DFT results

- cubic IrLi2Sb (space group F-43m, #216): WC bulk modulus B0 104 GPa
- InGa4N5 (space group R3m): r²SCAN electron effective mass 0.13 mₑ
- hexagonal ScHAt2 (space group P63/mmc, #194): PET-MAD-S 1.6+D3(BJ) (machine-learned potential) (remark: without LO-TO splitting) ω_max(Γ) 851 1/cm
- cubic InHf3B (space group Pm-3m, #221): LDA ΔEf -0.39 eV atom⁻¹
- tetragonal NbTiAs (space group P4/nmm, #129): PBEsol DOS within ~0.2 eV of EF 0.665 states/eV per atom, unscreened plasma energy averaged over polarisation directions 3.876 eV, in-plane Drude plasma frequency 4.379 eV, ωp ∥ c 2.594 eV, mean ρ0 × λ over crystal directions 15.02 10⁻¹⁶ Ω m², (ρλ)_ab 12.62 10⁻¹⁶ Ω m²
- monoclinic TaNa3O4 (space group C2/m, #12): PBEsol ΔEf -2.26 eV atom⁻¹
- GeSi7 (space group P3m1): PBEsol computed minimum direct energy gap 0.782 eV
- Ca2AlSbO6 (space group C2/m): PBEsol Voigt–Reuss–Hill shear modulus 87.40 GPa, E_Hill 224.4 GPa, Poisson's ratio (Voigt–Reuss–Hill average) 0.284, longitudinal acoustic velocity (polycrystalline average) 7.701 km/s, aggregate shear-wave velocity VS 4.232 km/s
- rhombohedral ZnSiSe3 (space group R-3, #148): PBEsol (remark: doubtful) direction-averaged optical dielectric constant 10.24, directionally averaged long-wavelength refractive index 3.200
- trigonal HfSSe (space group P3m1, #156), biaxial ε∥ = -1.6%, (0001) plane: PBE0-1/3 computed minimum direct energy gap 2.921 eV
- monoclinic NbLaBa2O6 (space group C2/m, #12), +1% axial strain in the [100] direction: LDA computed band gap 3.09 eV
- CaZn2PBr3 (space group Pm): PBEsol minimum optical phonon frequency ω_min at the Γ point (imaginary modes negative) 39.74 1/cm
- monoclinic WAs2 (space group C2/m, #12), biaxial ε∥ = -1.2%, (010) plane: r²SCAN (remark: without LO-TO splitting) ω_max(Γ) 305 1/cm
- tetragonal Co2LaB2 (space group I4/mmm, #139), biaxial ε∥ = -1%, (001) plane: MACE-MPA-0 (machine-learned potential) cell volume per atom 13.0 Å3/atom
- monoclinic PbTl2HgBr4 (space group C2/m, #12), biaxial ε∥ = -1.5%, (010) plane: LAK computed band gap 2.45 eV
- A-type La2O3, shear strain of +1.2% between the [0001] and [11-20] directions: DD-PBE0 computed minimum direct energy gap 5.839 eV [experiment: La2O3 (C-form, Ia-3): optical gap 5.6 eV (film, onset of strong absorption, UV absorption edge)]